Computed values

LiNbO3-type PbZnO3 (space group R3c), ion: O, by: vacancy, directions: 3 / a learned potential (on structures that it relaxed and DFT didn't) / E_m(V_O) for 3D percolation (MLIP): 0.77 eV
NaNbO3 (space group R3c), ion: O, by: vacancy, directions: 3 / a learned potential (on structures that it relaxed and DFT didn't) / E_m(V_O) for 3D percolation (MLIP): 0.48 eV